Calculated properties

- Al5P3Sb2 (R3m): PBEsol formation energy -0.32 eV/atom